DFT results

Dy2O3 [Ia-3], In on Dy's site, on the 8a site with 6 O neighbours at a mean 2.28 Å by HSE06 → distance between In and its nearest neighbor O in the 0 charge state 2.21 Å, off-center distance of the In dopant, charge state 0 0.00 Å, distance between In and its nearest neighbor O in the -2 charge state 2.55 Å, off-center distance of the In dopant, charge state -2 0.46 Å